| Formula | Theory | Remark | Index of refraction (n) for 1550 nm light |
|---|---|---|---|
| a-As21Se67S12 | r²SCAN with HSE06's shift | a learned potential made the glass | 2.635 |